HSE12 predicts that a (100) film of SrMnSi (about 10 Å thick (on the ordered crystal's own axes), with La for the outermost Sr) (remark: doubtful) has a work function Φ of 2.87 eV.
DFT-LDA gives the (11-20) face of barium strontium platinum germanide (BaSrPtGe) [R3m, no. 160] (6.6 Å thick film) a work function Φ of 3.00 eV.
hybrid DFT (HSE06) predicts that the (101) surface of Pt4Ag [I4/m] (9.9 Å film) has a work function Φ of 5.07 eV.
DFT (PBEsol) predicts that a (110) thin film of holmium phosphate (ca. 10 Å thick, outermost oxygen exchanged for selenium) has a work function Φ of 4.73 eV.